Computed values

1. Cu_5 on Ru(0001)-(2×2)-O (0.25 ML, hcp sites), lowest heaped or upright form: r2SCAN+rVV10 (remark: the slab's magnetism may be an artefact) shortest Cu-Cu distance within the cluster 2.36 Å, shortest distance to a surface O atom 1.97 Å, net Bader charge on the cluster 0.89 e, net Hirshfeld spin moment on the cluster 0.0 μB, adhesion energy against the free cluster frozen in this shape (positive if bound) 8.44 eV
2. Cu_4 on clean α-MoO3(010), lowest flat-lying form: r2SCAN+rVV10 (remark: may include a change of the surface itself) shortest Cu-Cu distance within the cluster 2.58 Å, shortest distance to a surface O atom 1.82 Å, net Bader charge on the cluster 2.84 e, net Hirshfeld spin moment on the cluster 0.0 μB, adhesion energy against the free cluster frozen in this shape (positive if bound) 7.34 eV
3. Cu_4/θ-TaN(0001)-Ta (clean surface, Ta-terminated), lowest flat-lying form: PBEsol shortest Cu-Cu distance within the cluster 2.55 Å, shortest distance to a surface Ta atom 2.47 Å, net Bader charge on the cluster -1.47 e, net Hirshfeld spin moment on the cluster 0.0 μB, adhesion energy against the free cluster frozen in this shape (positive if bound) 11.04 eV
4. Cu_2 on low-temperature (α) cristobalite SiO2(101), 4.9 F·nm⁻², lowest flat-lying form: r2SCAN+rVV10 shortest Cu-Cu distance within the cluster 2.18 Å, shortest distance to a surface F atom 2.21 Å, net Bader charge on the cluster 0.09 e, net Hirshfeld spin moment on the cluster 0.0 μB, adhesion energy against the free cluster frozen in this shape (positive if bound) 0.55 eV